DFT results

Q: What does rev-vdW-DF2 give for H<sub>2</sub>O on Me-amd-precovered Rh(111) (2.5 Me-amd/nm²) (1.57 nm² cell, Me-amd: N,N'-dimethylacetamidinate)?
A: The longest O-H bond length within the adsorbate is 0.99 Å.